AcP₃N₆ [Ibam] by DFT-r2SCAN => hole eff. mass (c direction) 0.56 m_0, effective hole mass parallel to b 1.5 m_0, hole eff. mass (a direction) 19 m_0
La₃Ir₃Si₇ [Amm2] by DFT-r2SCAN => ρ × λ (worst axis) 59.6 ×10⁻¹⁶ Ω m²
Y₃NiRh [P2₁/m] by DFT-r2SCAN => λ_dip (reflectance) 420 nm, reflectance at the dip 47 %
Ac3Zn2CoO9 [P-3m1] by r²SCAN+U => E_f -2.57 eV per atom
CuRh₂O₄ [I4₁/amd] by DFT-r2SCAN => copper electric field gradient (V_zz) -9.73 ×10²¹ V/m², electric field gradient asymmetry η at the copper nucleus 0.00, absolute value of eQV_zz/h at the copper nucleus 51.7 MHz, position of the highest-frequency peak in the copper NQR spectrum 25.9 MHz, rhodium electric field gradient (V_zz) 3.50 ×10²¹ V/m², electric field gradient asymmetry η at the rhodium nucleus 0.65
C₁₂H₃₆Cl₂MoP₄ [I4̄2m] by r²SCAN+rVV10 shifted to the HSE06 gap => ordinary index n_o at 589 nm (E ⊥ c) 1.80, index of refraction along c at a wavelength of 589 nm 1.77
ordered Mg₀.₅Zn₀.₅VO₃ [Cm] by r²SCAN+U => valence-band effective DOS at room temperature 3.4e+20 per cm³, VB1–VB2 splitting in the spin channel of the VBM 0.08 eV, E_VBM − E_VBM(opposite spin) 1.56 eV
NiRh₂Zn₄ [I4/mmm] by DFT-r2SCAN => ρ × λ (worst axis) 28.7 ×10⁻¹⁶ Ω m²
Li₂BaGeSeS₃ [Cm] by r²SCAN shifted to the HSE06 gap => refractive index along the b axis at 589 nm 2.25, principal refractive index at 589 nm (17° from a) 2.25, n(589 nm) at 57° from c 2.29
Ge(PO₄)F [Pnma] by DFT-r2SCAN => bulk/shear modulus ratio 1.47, speed of sound (longitudinal) 6.85 km/s, shear-wave speed c_s 4.09 km/s, Debye-averaged speed of sound 4.53 km/s, Debye temperature (Θ_D) 607 K, κ_L,min 1.7 W m⁻¹ K⁻¹
EuY2F8 [Cm] by DFT-r2SCAN => Eu magnetic moment 6.82 μ_B
NiIr₃ [Imm2] by DFT-r2SCAN (remark: metallic, and in good metals electrons carry most of the heat) => bulk/shear modulus ratio 2.33, speed of sound (longitudinal) 5.11 km/s, shear-wave speed c_s 2.67 km/s, Debye-averaged speed of sound 2.98 km/s, Debye temperature (Θ_D) 373 K, κ_L,min 1.0 W m⁻¹ K⁻¹